According to RPBE//rev-vdW-DF2, SiH$_2$Cl$_2$ on CoSi(100) with mixed Co/Si termination and a Me-amd precoverage of 3.2 per nm² (1.56 nm² cell, Me-amd: N,N'-dimethylacetamidinate) (remark: the same calculation in rev-vdW-DF2 missed its lab check on clean surfaces; it may split as it lands; an adsorbed state may be short-lived; the layer has a lower arrangement that the search missed; the clean surface's cell may differ in width; it binds differently on the clean surface) has a ΔE$_{ads}$ relative to the clean surface (positive = weaker adsorption) of 0.94 eV.
At the r²SCAN+rVV10 level, the reaction GaCl3(g) → GaCl2* + Cl* (dissociative adsorption; GaCl2 goes to the Al atom and Cl to the N atom) at two bonded surface atoms (bare Al and bare N) on bare (11$\bar{2}$0) face of AlN (computational cell spanning 1.07 nm^2) (remark: not checked against measurements; other bonds change too) shows an E$_{rxn}$ of the product vs. separated reactants of -0.99 eV.
According to RPBE, N diffusion along the coincidence interface of Rh(111) with N-terminated WC-type TaN(0001) (matched at 16:13 surface cells, rotated by 13.9°, TaN strained by 1.5% and 1.5%) (remark: the same calculation in r2SCAN missed its lab check; an idealized interface) has a relative energy of substitutional N, referenced to the most stable N state there of 0.00 eV and an energy of interstitial N above the most favourable N configuration there of 0.12 eV.
At the r2SCAN level, Ti substituting for Ru at the Σ9 (221)[1-10] symmetric tilt grain boundary in CsCl-type RuAl (one solute atom per 0.80 nm²) (remark: not checked against measurements) shows a lowest segregation energy, referenced to a substitutional site in bulk RuAl (negative values favour segregation) of -0.94 eV.
According to r²SCAN+rVV10, a shorted capacitor of polar (Pca21) Hf0.5Zr0.5O2 (001) between Mo(110) electrodes (8 cation planes thick, ordered alloy, bcc Mo strained to fit the film, abrupt single-domain model, polarization counted from cubic fluorite, polarized from bottom to top, with one added O atom between cation planes 4 and 5 from the bottom, one per 79 Å², neutral cell, planes counted from the interface that the polarization points away from) (remark: not checked against measurements) has a layer-resolved defect-induced band shift vs. E$_F$ (cation layer 1) of 0.00 eV, a layer-resolved defect-induced band shift vs. E$_F$ (cation layer 2) of -0.02 eV, a layer-resolved defect-induced band shift vs. E$_F$ (cation layer 3) of -0.06 eV, a layer-resolved defect-induced band shift vs. E$_F$ (cation layer 4) of -0.10 eV, a layer-resolved defect-induced band shift vs. E$_F$ (cation layer 5) of -0.11 eV and a layer-resolved defect-induced band shift vs. E$_F$ (cation layer 6) of -0.04 eV.
At the ωB97M-V/SMD//B3LYP-D4 with no outer waters level, [Pt(NO$_3$)(OH)$_3$(H$_2$O)$_2$] in water (octahedral, singlet, ligand bound by 1 O; ligand, in any protonation state: nitrate) shows a Pt partial atomic charge (IAO) of 1.72 e, a NO$_3$ ligand charge (IAO) of -0.71 e, a mean IAO charge of the aqua ligands of 0.20 e, an average intrinsic atomic orbital (IAO) charge per OH ligand of -0.47 e and a highest IAO charge on any H atom of 0.450 e.
At the transition-state theory on r²SCAN+rVV10 level, the reaction Si-H + H2S → Si-SH + H2 of one molecule with one Si-H bond in hydrogenated amorphous silicon (a-Si:H) containing 10% hydrogen (H$_{12}$Si$_{108}$ supercell) (at one typical 1.5 Å bond, attacked Si bonded to 1 H and 3 Si, leaving H bonded to 1 Si) (remark: not checked against measurements; a learned potential made the glass; other bonds change too; some cells of the glass have a lower form; no tunnelling or back reaction) shows a log10 of the rate in s⁻¹, normalized per bond, at the equilibrium gas loading for 1 bar and 400 °C of -9.1 and a log10 of the rate in s⁻¹, normalized per bond, at the equilibrium gas loading for 1 bar and 900 °C of -2.8.
According to HISS, V_O–N complex near the a-HfO$_2$/a-SiO$_2$ interface, model 2 (1.0 angstroms inside the HfO$_2$ (amorphous) from interface 1) (remark: one site in one model; shallow levels aren't counted; includes a wider rearrangement of the stack; a more oxidized form may be more stable) has a thermodynamically stable charge state with E$_F$ at the valence band maximum of amorphous HfO$_2$ of 5 e and a defect charge state with the Fermi level at the conduction band edge of amorphous HfO$_2$ of -1 e.
According to LDA, Zr-doped wurtzite Al$_{0.75}$Sc$_{0.25}$N with Zr on 6.25% of cation sites and charge-compensating vacancies on 2.08% of cation sites (uniform switching path through layered-hexagonal, (0001) film, ε$_{biax}$ = -2%, one quasirandom Al$_{32}$Sc$_{12}$Zr$_3$N$_{48}$ cell) (remark: the same calculation in r2SCAN+rVV10 missed its lab check; real films switch at far lower fields) has an intrinsic coercive field from the maximum slope of the switching path, forward of 25.2 MV/cm and an intrinsic coercive field from the maximum slope of the switching path, backward of 25.0 MV/cm.
At the r²SCAN+rVV10 level, a polar o-phase (Pca21) Hf$_{0.5}$Zr$_{0.5}$O$_2$ (011) film with 8 layers of metal ions and vacuum on both sides (polar c axis, alternating Hf/Zr planes, 1 × (O → NH) per 37 Å² surface cell on each side) (remark: not checked against measurements; it may have no barrier to the lower form; only metastable) shows an average cation Bader charge in cation layer 7 (counted from the positive polar surface) of 2.62 e and an average cation Bader charge in cation layer 8 (counted from the positive polar surface) of 2.58 e.
At the r²SCAN+rVV10 level, the reaction Pt(MeCp)Me3 → Pt(MeCp)Me2* + Me* (dissociative adsorption) on clean Rh(111) (0.99 nm² simulation cell) (remark: r2SCAN+rVV10's magnetism here may be an artefact) shows a q$_B$(reacting Rh, TS) of 0.03 e, a q$_B$(reacting Pt, TS) of 0.49 e and a q$_B$(reacting C, TS) of -0.35 e.
At the RPBE on rescaled r²SCAN geometries level, a free-standing 0.44 nm diameter [100] nanowire of CTa in Fm$\bar{3}$m (6-atom Ta$_3$C$_3$ repeat unit, axial transport at 300 K) (remark: not checked against measurements; very sensitive to the Fermi level) shows a ballistic conductance G$_b$ of 1.18 G₀, a ballistic Landauer conductance per cross-sectional area G/A of 0.603 ×10¹⁵ S/m², a ballistic conductance per unit area relative to bulk of 0.650 and an electrical conductivity normalized to the bulk value for the same constant relaxation time of 0.500.